We ran ωB97X-D3(BJ) on gaseous InCl2(iPr-amd)⁺ (doublet, cation of: dichloro(N,N'-diisopropylacetamidinato)indium) and found that its zero-point energy is 6.721 eV.
We ran ωB97X-D3(BJ) on gaseous Ti(C5Me5)H3⁺ (doublet, rearranged, cation of: trihydrido(pentamethylcyclopentadienyl)titanium) and found that its zero-point energy is 6.742 eV.
When gaseous Zr(SiMe3)(OMe)3⁻ (doublet, anion of: trimethoxo(trimethylsilyl)zirconium) is calculated with ωB97X-D3(BJ) (remark: the ion is at best metastable), the zero-point energy is 6.330 eV.
When gaseous Sb(SMe)3⁻ (doublet, anion of: tris(methanethiolato)antimony) is calculated with ωB97X-D3(BJ), the zero-point energy is 3.167 eV.